DFT results

We ran rev-vdW-DF2 on ordered Si0.75Ge0.25SSe in No. 44 (remark: doubtful: it includes the strain energy of another functional's geometry) and found that its energy of mixing from SiSSe and GeSSe in the Cmmm structure is 1.750 meV/atom.